Calculated properties

Formula & Space group & Functional & Electronic DOS in a window of about ±0.4 eV centered on the Fermi energy [states/eV per atom] & Polycrystalline shear modulus in the Voigt-Reuss-Hill approximation [GPa] & E_VRH [GPa] & C11 [GPa] & C12 [GPa] & C13 [GPa] \\
\hline
hexagonal VGe2 & P6222, no. 180 & DFT-HSE06 & 0.360 & 122.5 & 292.6 & 302.1 & 71.35 & 75.61 \\